r2SCAN+rVV10 predicts that Tl2Sr3I8 in C2/m has a Tl 6s PDOS per atom integrated over occupied states of 2.0, a centroid of the occupied Tl 6s PDOS (E<sub>VBM</sub> = 0) of -3.66 eV, a Tl 6p PDOS per atom integrated over occupied states of 0.9, an I 5p PDOS per atom integrated over occupied states of 5.6 and a centroid of the occupied I 5p PDOS (E<sub>VBM</sub> = 0) of -1.14 eV.
DFT-r2SCAN predicts that Sc<sub>3</sub>RhAg in Cmcm has an average net Bader charge per Sc atom of 1.26 e, an average net Bader charge per Rh atom of -2.13 e and an average net Bader charge per Ag atom of -1.48 e.